First-principles data

- β-Si3N4 [P63/m], Hf on Si's site next to Mg on Si's site, charge -2, C1 but nearly Cs symmetry, local vibrational mode: the 4th highest of 4, mostly of atoms other than the defect's Mg, in a phonon gap: r2SCAN (remark: may lie within the host's longitudinal optical band) fraction of the mode's kinetic energy on one N atom 1.93 Å from the defect Mg atom 0.62, fraction of the mode's kinetic energy on a nearby Si atom 0.06, fractional contribution of the defect's magnesium atom to the kinetic energy of the mode 0.05, fraction of the mode's kinetic energy on a nearby Hf atom 0.03